Computed values

Calculations on H_i in a-Ga₂O₃ (simulation cell of 180 atoms, sample ID 3, Fermi level at the conduction band bottom, energies vs. ½H₂) with HISS (remark: a learned potential made the glass; not checked against measurements) yield a formation energy at the most stable site in charge state +1 of -0.02 eV. Calculations on H_i defect in amorphous In-Sn oxide, cation ratio In:Sn = 9:1 (simulation cell of 153 atoms, sample ID 3, Fermi level at the conduction band bottom, energies vs. ½H₂) with DD-PBE0 (remark: a learned potential made the glass; not checked against measurements) yield a formation energy at the most stable site in charge state +1 of -1.22 eV and a formation energy E_f at the most favorable site for charge -1, with the -1 state restricted to the hydride of 0.96 eV.